Simulation summary

| compound | symmetry | theory | m_h (∥ ab) [mₑ] |
|---|---|---|---|
| Ba3Lu2O5F2 | I4/mmm, tetragonal | r2SCAN | 1.1 |